{"compound": "FeCo4Pt5", "space_group": "Pmmm", "method": "r2SCAN", "DOS within ~0.4 eV of E_F [states/eV per atom]": 0.753, "spin polarization near the Fermi level [%]": -60.04, "highest spin moment of any atom [μ_B]": 3.245}